DFT results

Within r²SCAN, Cu2CdSnSSe3 in Cm, #8 (+1% uniaxial strain along [010]) is found to have a lowest optical phonon at the zone centre (negative if imaginary) of 50.77 cm⁻¹.